Computed values

* HfY6S8 (Fm-3m, cubic): r2SCAN meta-GGA Fermi-level DOS including spin-orbit effects 0.43 per eV per atom, E_coh (SOC) 5.81 eV per atom
* FeNi2AuN (P4/mmm): r2SCAN meta-GGA Fermi-level DOS including spin-orbit effects 0.59 per eV per atom
* MgFeW2N4 (P21/m): r2SCAN meta-GGA Fermi-level DOS including spin-orbit effects 0.09 per eV per atom, E_coh (SOC) 5.76 eV per atom
* IrMn4Ta (F-43m, cubic): r2SCAN meta-GGA Fermi-level DOS including spin-orbit effects 0.63 per eV per atom, E_coh (SOC) 4.59 eV per atom
* ordered Mg2IrSn0.5Ge0.5 (P-6m2, hexagonal): r2SCAN meta-GGA Fermi-level DOS including spin-orbit effects 0.35 per eV per atom
* ordered Ba0.5Ca0.5AuSb (P-3m1, trigonal): r2SCAN+rVV10 Fermi-level DOS including spin-orbit effects 0.03 per eV per atom
* Ga2AuCu2 (C2/m, monoclinic): r2SCAN meta-GGA Fermi-level DOS including spin-orbit effects 0.29 per eV per atom
* SrSnBi (Cm): r2SCAN+rVV10 Fermi-level DOS including spin-orbit effects 0.27 per eV per atom
* AuPd (C2/m, monoclinic): r2SCAN meta-GGA Fermi-level DOS including spin-orbit effects 0.56 per eV per atom
* Rh2Ni6W (C2/m, monoclinic): r2SCAN meta-GGA Fermi-level DOS including spin-orbit effects 0.92 per eV per atom, E_coh (SOC) 5.09 eV per atom
* Eu3Pd2Sn2 (Pbcm): r2SCAN meta-GGA Fermi-level DOS including spin-orbit effects 1.18 per eV per atom
* La4SnAsS2 (P2/m): r2SCAN+rVV10 Fermi-level DOS including spin-orbit effects 0.35 per eV per atom
* Al6GaHf (Cmmm, orthorhombic): r2SCAN meta-GGA Fermi-level DOS including spin-orbit effects 0.39 per eV per atom
* Ir7Zr4Si6 (Im-3m, cubic): r2SCAN meta-GGA Fermi-level DOS including spin-orbit effects 0.22 per eV per atom, E_coh (SOC) 6.65 eV per atom
* Y4CBiSb (Cmcm, orthorhombic): r2SCAN+rVV10 Fermi-level DOS including spin-orbit effects 0.71 per eV per atom
* Y2Ag2Sn (P4/mbm): r2SCAN meta-GGA Fermi-level DOS including spin-orbit effects 0.50 per eV per atom